| Formula | Case | Method | Remark | First moment of the lowest majority-spin Ti d conduction-band level above the VBM [eV] | Lower edge of the lowest majority-spin Ti d band in the conduction band relative to the VBM [eV] | top of the lowest Ti d level for majority spin inside the conduction band, VBM-referenced [eV] | Electron filling of the lowest-lying majority-spin titanium d level within the conduction band [%] | Ti weight of the lowest majority-spin Ti d level in the conduction band [%] |
|---|---|---|---|---|---|---|---|---|
| α-Ga2O3 (R-3c) with Ti on 6.25% of the Ga sites (2.6×10²¹ cm⁻³) | periodic array of neutral dopants, at the undoped r2SCAN lattice, site symmetry 1, no spin-orbit coupling | LAK on r2SCAN geometries | not checked against measurements; another form is close in energy, and other methods may prefer it | 5.00 | 4.92 | 5.09 | 0.0 | 87 |